{"compound": "Zn at the Rh Σ3 (112)[1-10] symmetric tilt GB (fcc)", "system": "preferred interstitial site, areal solute density 1/0.71 nm⁻²", "method": "DFT-r2SCAN", "remark": "this method missed its lab check", "solute segregation energy, referenced to a substitutional site in bulk Rh (negative values favour segregation) [eV]": 1.80}